DFT results

According to SG4, the neutral N interstitial in ordered Ba$_{0.5}$Ca$_{0.5}$ (R$\bar{3}$m) (in the calcium-rich limit, using a cell of 32 atoms) (remark: doubtful: it includes the strain energy of another functional's geometry) has a defect formation energy of -1.46 eV. According to r²SCAN, neutral Ga on the Sc site in Ga2 O1 Sc6 (Fm$\bar{3}$m) (36-atom simulation cell) has a density of states within about 0.4 eV of the Fermi level of 0.922 states/eV per atom. At the HISS level, CaSe$_{2}$O$_{5}$ (calcium pyroselenite) (C2/c) shows a computed smallest direct gap of 5.855 eV. At the HSE level, a (010)-oriented Br5 Ca4 P1 surface (C2/m) (film thickness 8.3 Å) shows an ionization energy of 4.73 eV.